DFT results

With DFT-LDA, we obtain for Ca<sub>3</sub>Ga<sub>8</sub> (space group Immm, orthorhombic) ((001)-plane biaxial strain: +2%) a DOS within ~0.4 eV of E<sub>F</sub> of 0.368 states/eV per atom.
With GLLB-SC, we obtain for c-Na<sub>3</sub>SbS<sub>4</sub> a theoretical E<sub>g</sub>^dir of 3.544 eV.